SnGe3 [P-3m1], (10-10) surface, 10.8 Å film, hydrogen-capped by DFT (LDA) → theoretical direct gap E_g,dir 0.285 eV